Formula & System & Theory & Remark & Binding energy (positive if bound) relative to interstitial H 5.0 Å into the amorphous InGaZnO$_4$, Fermi level at the VBM of amorphous InGaZnO$_4$ [eV] \\
\hline
C on O's site with added H near the interface of amorphous SiO$_2$ on amorphous InGaZnO$_4$ (model 2) & 6.6 Å into the amorphous InGaZnO4 from interface 1 & HSE06 hybrid DFT & one site in one model; includes a wider rearrangement of the stack; an unsure charge correction; the passivant doesn't stay bonded at the defect; its depth differs with its charge; not checked against measurements & 0.42 \\